DFT results

PBEsol run on LaIrSn3 (I4mm, #107) finished: elastic stiffness constant C33 = 138.5 GPa, elastic stiffness constant C44 = 14.06 GPa, isotropic Poisson ratio (VRH) = 0.367, longitudinal sound velocity vl (polycrystalline) = 3.662 km s⁻¹, polycrystalline shear wave velocity = 1.677 km s⁻¹, Debye temperature from elastic constants = 193.3 K